Ti(HPO<sub>3</sub>)<sub>2</sub> [No. 147]
functional: r²SCAN+U+rVV10
occupation n_3d per Ti atom: 1.9
centroid of the occupied Ti 3d PDOS (E<sub>VBM</sub> = 0): -3.60 eV
occupation n_1s per H atom: 1.0
centroid of the occupied H 1s PDOS (E<sub>VBM</sub> = 0): -3.58 eV
occupation n_3p per P atom: 1.4
centroid of the occupied P 3p PDOS (E<sub>VBM</sub> = 0): -4.98 eV

BiCrS2 [R-3m]
functional: r2SCAN meta-GGA
occupation n_6s per Bi atom: 1.9
DOS-weighted average of E − E<sub>F</sub> over occupied Bi 6s states: -10.96 eV
occupation n_6p per Bi atom: 2.7
DOS-weighted average of E − E<sub>F</sub> over occupied Bi 6p states: -3.14 eV
occupation n_3d per Cr atom: 4.7
DOS-weighted average of E − E<sub>F</sub> over occupied Cr 3d states: -2.79 eV